Au2Ca (Imma, orthorhombic), orientation-averaged, single crystal, diffuse surface scattering (p = 0)
functional: RPBE + a Boltzmann size-effect model
remark: not checked against measurements; its bulk resistivity comes from a calculation that missed its lab check
line resistivity at 295 K (5 nm CD, aspect ratio 1): 51.9 uOhm cm
line resistivity at 295 K (10 nm CD, aspect ratio 1): 34.0 uOhm cm
line resistivity at 295 K (20 nm CD, aspect ratio 1): 25.0 uOhm cm
line resistivity at 295 K (50 nm CD, aspect ratio 1): 19.8 uOhm cm